Simulation summary

Task: estimate the r2SCAN+rVV10 result for the band of the antisymmetric N-H stretch of weakly hydrogen-bonded NH2 bonded to Hf and Si (one mode per cell) at the reacting site before the step N-HfCl3* + NH3 → N-HfCl2(NH2)* + HCl (earlier: HfCl4 binds at N-H and loses Cl as HCl) on β-Si₃N₄(0001) with 6.0 NH₂/nm² and 6.0 NH/nm² (in-plane cell area of 1.5 nm²).
Answer: d(H···Cl/N) 2.49 angstrom